Computed values

Crystal	Space group	Case	Theory	Remark	Result
GaAlAsSb	P3m1, trigonal	As(Sb)^{0} defect, biaxial ε_∥ = -2%, (0001) plane in the ordered lattice's basis, cell size 36 atoms, μ_i at pure-element values	DFT-LDA	doubtful	formation energy -0.67 eV
Ti2CGe MAX phase	P63/mmc	Si substituting for C, 12.5% Si	GGA-PBEsol	-	density of states within about 0.4 eV of the Fermi energy 0.409 states/eV per atom
CuO	P42/mmc, tetragonal	(101)-oriented surface, 7.7 Å slab	RPBE	-	surface energy 0.65 J m⁻²
InSb	-	Se(Sb) defect, 1 in every 16 substituted	PET-MAD-S 1.6 (machine-learned potential)	-	energy of substitution -0.50 eV